Q: What does r2SCAN give for LiAgMgSiSe3Te in P1, triclinic?
A: The computed smallest direct gap is 1.851 eV.